Within HSE06 ΔSCF on r²SCAN+rVV10 geometries, a C atom (in C4H11O2Si; bonded to 3 H and O) of the adsorbed product of the step O-Si(nPr)(OMe)2* + H2O → O-Si(nPr)(OH)(OMe)* + MeOH (earlier: Si(nPr)(OMe)3 binds at O-H and loses OMe as MeOH) on (101)-oriented α-cristobalite SiO₂ with a single-silanol surface concentration of 4.9 × 10¹⁴ cm⁻² (adsorbate coverage of 0.61 per nm²) (remark: its lab check passed, but had no case like this; the product may have lower forms) is found to have an EB(C 1s) (adsorbate-free surface E_vac = 0, calibrated to one experimental line) of 292.11 eV.